Calculations on a Ga atom (bonded to 4 O; 3.21 Å from the defect) at an O vacancy holding one H (charge -1; as H on metal; the missing O was bonded to 1 Ga and 2 Zn; nearest metals Zn at 1.6 Å, Ga at 1.7 Å, Zn at 2.1 Å, Zn at 2.8 Å and Zn at 3.7 Å) in InGaZnO4 in a low-density amorphous state at 5.24 g/cm³ with LAK on r2SCAN geometries (remark: such values missed their lab check; a learned potential made the glass; it may ionize in a larger cell; metals trap two of the electrons, and in HSE06 such forms are almost never as stable as charge +1) yield a quadrupole coupling C_Q of ⁷¹Ga of -10.9 MHz. With harmonic transition-state theory on r2SCAN+rVV10//rev-vdW-DF2, we obtain for N2* → 2 N* on O-precovered Rh(111) (9.9 O/nm²) (1.01 nm² surface supercell) (remark: the same calculation in rev-vdW-DF2 missed its lab check on clean surfaces' barriers; the layer rearranges into a higher form than its reference, and a lower one may exist; the barrier may be too high, as the path starts above the reactants' lowest state; the search may have missed a lower arrangement of the layer; the slab's lower magnetic state isn't used) a log10 of the backward rate constant in s⁻¹ (300 °C, per site at unit coverages) of 0.5.